DFT results

Calculations on hafnium-site zirconium (Zr_{Hf}) (site 1 of 2) in Hf2Si3C5 (P3m1) (1 in every 8 substituted) with WC (remark: doubtful: it includes the strain energy of another functional's geometry) yield a substitution energy of 0.23 eV.

Calculations on aluminum-site tin (Sn_{Al}) in Al4CuPt (I422) (1 in every 16 substituted) with DFT-PBEsol (remark: doubtful: it includes the strain energy of another functional's geometry) yield a substitution energy of 0.49 eV.